DFT results

Sc2Ir3Sn2 [R3m]
functional: DFT-PBEsol
volume: 18.1 Å³/atom

SrPdCu4 [P-6m2], +1.5% biaxial strain in the (0001) plane, other dimensions held
functional: PET-MAD-S 1.6 (machine-learned potential)
energy relative to the unstrained cell: 3.766 meV/atom
mean in-plane stress, positive in tension: 2.396 GPa

monoclinic Zr2InTe4 [P2/m, monoclinic]
functional: hybrid DFT (HSE06)
elastic Debye temperature: 179.4 K

tetragonal MgLaAgGa2 [I-4m2, tetragonal]
functional: DFT (r2SCAN)
density of states within about 0.2 eV of the Fermi level: 0.425 states/eV per atom

TaRu2RhAl2 [P4mm]
functional: DFT (LDA)
remark: doubtful: it includes the strain energy of another functional's geometry
formation energy: -0.67 eV/atom

KMnAs [P4/nmm]
functional: r2SCAN+D3(BJ)
remark: not the ground state; doubtful: it includes the strain energy of another functional's geometry
formation energy: -0.38 eV/atom

InSnTe2 [P4/mmm]
functional: DFT (r2SCAN)
formation energy: -0.32 eV/atom

orthorhombic FeCoNi2 [Pmmm, orthorhombic]
functional: SevenNet-l3i5 (machine-learned potential)
lowest optical phonon at the zone centre (negative if imaginary): 104.3 cm⁻¹

monoclinic Ca2MgO2I2 [C2/m, monoclinic]
functional: HSE06+BSE
reflectance at 589 nm: 13.88 %
refractive index at 589 nm: 2.187

tetragonal SrGeS2 [P4/mmm, tetragonal]
functional: GAM
elastic constant C13: 21.33 GPa
elastic constant C33: 106.6 GPa
elastic constant C44: 23.22 GPa
Poisson's ratio (Hill average): 0.240
longitudinal speed of sound in a polycrystal: 4.987 km/s
transverse speed of sound in a polycrystal: 2.917 km/s

trigonal ScGe2BiTe5 [P3m1, trigonal], biaxially strained by -3% in the (0001) plane, cell otherwise fixed
functional: rev-vdW-DF2
calculated band gap: 0.31 eV

trigonal Mn2FePdNi2 [P3m1, trigonal]
functional: PET-OMat-S (machine-learned potential)
lowest optical phonon at the zone centre (negative if imaginary): 103.2 cm⁻¹

C6H2Cl2O4 [P21/c], at 1.5 GPa
functional: PBEsol+D3(BJ)
mean electron effective mass: 2.17 m_e

tetragonal BaCdO2 [P4/mmm, tetragonal]
functional: DFT (LDA)
elastic constant C13: 61.12 GPa
elastic constant C33: 193.1 GPa
elastic constant C44: 42.23 GPa
Poisson's ratio (Hill average): 0.320
longitudinal speed of sound in a polycrystal: 4.758 km/s
transverse speed of sound in a polycrystal: 2.446 km/s

Al2W3Ni [C2], at 8 GPa
functional: DFT-PBEsol
volume: 14.0 Å³/atom

orthorhombic CrS2 [Fmm2, orthorhombic]
functional: r2SCAN+D3(BJ)
onset of strong absorption (10 per μm): 1.135 eV
reflectance at 589 nm: 46.57 %
refractive index at 589 nm: 4.441
extinction coefficient at 589 nm: 1.908
refractive index at 193 nm: 0.819
extinction coefficient at 193 nm: 1.840

monoclinic Mo2TiPtSe8 [P2/m, monoclinic], at a pressure of 2 GPa
functional: DFT (LDA)
density of states within about 0.4 eV of the Fermi level: 0.655 states/eV per atom

cubic Cs2PoBr6 [Fm-3m, cubic]
functional: DFT (r2SCAN)
calculated band gap: 2.88 eV

monoclinic TaMo3Se6Te2 [Cm, monoclinic], +1% uniaxial strain parallel to [100]
functional: r2SCAN+D3(BJ)
volume: 22.3 Å³/atom

B7N5P2 [R3m]
functional: DFT (r2SCAN)
lattice constant a: 2.744 Å
lattice constant c: 47.89 Å
density: 3.313 g/cm³
mean distance to the nearest neighbour: 1.608 Å
shortest distance from N to its first shell of neighbours: 1.554 Å
longest distance from N to its first shell of neighbours: 1.665 Å

CdCr2GeO6 [R3], on the lattice of CdCr2SnO6
functional: DFT-PBEsol
elastic constant C44: 74.78 GPa
largest spin moment on one atom: 2.619 μB
Poisson's ratio (Hill average): 0.284
longitudinal speed of sound in a polycrystal: 6.626 km/s
transverse speed of sound in a polycrystal: 3.639 km/s
elastic Debye temperature: 544.7 K

orthorhombic Ta2MoO8 [Cmm2, orthorhombic], biaxially strained by +2.4% in the (100) plane, cell otherwise fixed
functional: DFT-PBEsol
calculated band gap: 1.24 eV

tetragonal W5Nb [P4/mmm, tetragonal]
functional: DFT (r2SCAN)
volume: 16.2 Å³/atom

orthorhombic Hf2Nb3AlN6 [Amm2, orthorhombic]
functional: SevenNet-0 (machine-learned potential)
volume: 11.0 Å³/atom

hexagonal Nb6FeBi2 [P-62m, hexagonal], biaxially strained by -4.5% in the (11-20) plane, cell otherwise fixed
functional: DFT (LDA)
density of states within about 0.2 eV of the Fermi level: 0.702 states/eV per atom

orthorhombic AlGaNAs [Pmm2, orthorhombic]
functional: hybrid DFT (HSE06)
remark: doubtful: it includes the strain energy of another functional's geometry
formation energy: -0.43 eV/atom

Fe2CoNiGe8 [Immm], -0.8% biaxial strain in the (010) plane
functional: DFT-PBEsol
density of states within about 0.4 eV of the Fermi level: 0.399 states/eV per atom
spin polarisation near the Fermi level: 18.69 %
largest spin moment on one atom: 0.596 μB
energy relative to the unstrained cell: 2.096 meV/atom
mean in-plane stress, positive in tension: -2.594 GPa

orthorhombic Mn3Sn2 [Pnma, orthorhombic], +1.8% [100]/[010] shear strain
functional: DFT-PBEsol
net magnetic moment: 1.31 μB/atom

Sb2S3, sheet, +1.6% uniaxial strain along a shortest lattice vector
functional: DFT-PBEsol
electron affinity: 4.39 eV

monoclinic HgZn3SSe3 [Cm, monoclinic], (001) plane strained biaxially by -1.2%
functional: DFT-PBEsol
mean electron effective mass: 0.07 m_e

tetragonal Ag3InGa2Se6 [I-4, tetragonal]
functional: MN15
calculated band gap: 2.31 eV

tetragonal Mn2Ni9Sb [P4/mmm, tetragonal]
functional: DFT-PBEsol
density of states within about 0.4 eV of the Fermi level: 0.975 states/eV per atom
spin polarisation near the Fermi level: 5.05 %
largest spin moment on one atom: 3.095 μB